Calculated properties

Formula & Method & Remark & Harmonic free energy of adsorption at 10 Pa (200 °C) [eV] & Harmonic free energy of adsorption at 10 Pa (300 °C) [eV] & Harmonic free energy of adsorption at 10 Pa (400 °C) [eV] \\
\hline
MoOBr/Mo(110) & optB88-vdW//rev-vdW-DF2 & the same calculation in rev-vdW-DF2 missed its lab check on binding energies & -4.55 & -4.25 & -3.95 \\